We ran r2SCAN on MnAl5 [P-62m] (+0.5% biaxial strain in the (0001) plane) and found that its length of lattice vector a is 4.681 Å, its c-axis length is 4.475 Å, its crystallographic density Dx is 3.713 g/cm3, its average nearest-neighbor distance is 2.626 Å, its d_min(Mn–first shell) is 2.681 Å and its first-shell Mn bond distance (max.) is 2.702 Å.